compound	symmetry	case	method	remark	result
cubic Pt₃Al	-	Ga dopant on an Al site, 1 of 8 replaced	r2SCAN	-	lattice constant a 3.891 Å; mean distance from the doped site to its 12 nearest neighbours 2.766 Å; change in volume per atom 0.184 %
VZn7	Fm-3m	Hf substituting for V, 1 in 4	r2SCAN	-	lattice constant a 7.711 Å; mean distance from the doped site to its 12 nearest neighbours 2.806 Å; change in volume per atom 2.849 %
chalcopyrite ZnGeP₂	-	Ni dopant on a Zn site, 1 of 8 replaced	r2SCAN	-	lattice constant a 5.429 Å; lattice constant c 10.67 Å; mean distance from the doped site to its 4 nearest neighbours 2.219 Å; change in volume per atom -1.271 %
D019 MoIr₃	-	Sb dopant on a Mo site, 1 of 6 replaced	r2SCAN	-	lattice constant a 5.518 Å; lattice constant c 4.416 Å; mean distance from the doped site to its 12 nearest neighbours 2.787 Å; change in volume per atom 1.247 %
Bi1 Nb1 O4	P1̄, triclinic	Si dopant on an O site (site 6 of 8), 1 of 16 replaced	HSE06	-	lattice constant a 5.744 Å; lattice constant b 8.158 Å; lattice constant c 7.810 Å; mean distance from the doped site to its 2 nearest neighbours 2.170 Å; change in volume per atom 8.465 %
Ba1 O3 Sn1	I4/mcm, tetragonal	N dopant on an O site (site 2 of 2), 1 of 18 replaced	PBEsol	-	lattice constant a 5.844 Å; lattice constant c 8.276 Å; mean distance from the doped site to its 2 nearest neighbours 2.081 Å; change in volume per atom 0.694 %
LiNbO3-type MgTiO₃	-	In dopant on a Ti site, 1 of 8 replaced	r2SCAN	-	lattice constant a 5.096 Å; lattice constant c 13.85 Å; mean distance from the doped site to its 3 nearest neighbours 2.082 Å; change in volume per atom 1.991 %
rock-salt HfN	Fm3̄m, cubic	Gd dopant on a Hf site, 1 of 16 replaced	PBEsol	-	lattice constant a 4.524 Å; mean distance from the doped site to its 6 nearest neighbours 2.336 Å; change in volume per atom 1.474 %
4H-SiC	P63mc	Pb substituting for Si (site 1 of 2), 1 in 36	r2SCAN	-	lattice constant a 3.095 Å; lattice constant c 10.14 Å; mean distance from the doped site to its 4 nearest neighbours 2.148 Å; change in volume per atom 1.726 %
chalcopyrite AgAlSe2	I-42d	Zr substituting for Ag, 1 in 10	r2SCAN	-	lattice constant a 6.028 Å; lattice constant c 10.99 Å; mean distance from the doped site to its 4 nearest neighbours 2.706 Å; change in volume per atom 1.444 %
Ba1 Ca4 Sr8	I4/m, tetragonal	-	r2SCAN	-	lattice constant a 15.18 Å; lattice constant c 5.975 Å; density 2.409 g/cm³; mean distance to the nearest neighbour 4.112 Å; shortest distance between two atoms 4.081 Å
ordered HgSn₀.₅Si₀.₅As₂	I4̄, tetragonal	Tl dopant on a Hg site (site 2 of 2), 1 of 8 replaced	r2SCAN	-	lattice constant a 6.070 Å; lattice constant c 11.56 Å; mean distance from the doped site to its 4 nearest neighbours 2.778 Å; change in volume per atom 1.348 %
ordered Hg₀.₂₅Zn₀.₇₅Te	Pmn2₁, orthorhombic	Ga dopant on a Hg site, 1 of 4 replaced	r2SCAN	-	lattice constant a 8.774 Å; lattice constant b 7.602 Å; lattice constant c 7.222 Å; change in volume per atom -0.055 %
ScZr3O	Pm-3m	-	r2SCAN	-	lattice constant a 4.550 Å
Cl1 Tl1	Fm3̄m, cubic	Pb dopant on a Tl site, 1 of 16 replaced	r2SCAN	-	lattice constant a 6.417 Å; mean distance from the doped site to its 6 nearest neighbours 2.967 Å; change in volume per atom -0.630 %
Cu2 Ga9 Y3	C2/m, monoclinic	Ge dopant on a Ga site (6-fold site), 1 of 18 replaced	r2SCAN	doubtful: the cells may differ in a second way, such as a distortion that only some of them made, so their differences needn't come from the stated change	lattice constant a 12.88 Å; lattice constant b 9.962 Å; lattice constant c 4.136 Å; mean distance from the doped site to its 6 nearest neighbours 2.702 Å; change in volume per atom 0.809 %